First-principles data

Compound  System  Functional  Remark  Initial-state contribution to the Zn 1s binding energy shift from the average over Zn atoms in the defect-free film [eV]  Initial-state contribution to the Zn 1s binding energy shift, referenced to the same atom with no defect present [eV]
amorphous InGaZnO4 of low density (5.24 g/cm³)  Zn atom (bonded to 3 O and 1 H; to 4 O without the defect; 1.71 Å from the defect) at an O vacancy holding two H (charge 0; as two H on metals; the missing O was bonded to 2 Ga and 1 Zn; nearest metals Zn at 1.7 Å, Ga at 2.0 Å, Ga at 2.7 Å, Zn at 2.8 Å and Zn at 3.5 Å)  r2SCAN  not checked against measurements; a learned potential made the glass; includes a lasting rearrangement of the glass; with the core hole its sign may differ  0.31  0.14